Simulation summary

With r2SCAN meta-GGA, we obtain for ZrRuPt2 [P4/mmm] an interband imaginary permittivity ε″ at 3 eV of 33 and an interband imaginary permittivity ε″ at 5 eV of 10.
Calculations on La3Ga4Ge [I4/mcm] with r2SCAN meta-GGA yield an interband imaginary permittivity ε″ at 3 eV of 13 and an interband imaginary permittivity ε″ at 5 eV of 8.5.
With r2SCAN+rVV10, we obtain for CsCdBi [P4/nmm] an interband imaginary permittivity ε″ at 3 eV of 12 and an interband imaginary permittivity ε″ at 5 eV of 4.8.
With r2SCAN meta-GGA, we obtain for Ag4Al5 [C2/m] an interband imaginary permittivity ε″ at 0.5 eV of 162, an interband imaginary permittivity ε″ at 0.75 eV of 96, an interband imaginary permittivity ε″ at 1 eV of 59, an interband imaginary permittivity ε″ at 1.25 eV of 37, an interband imaginary permittivity ε″ at 1.5 eV of 26 and an interband imaginary permittivity ε″ at 2 eV of 16.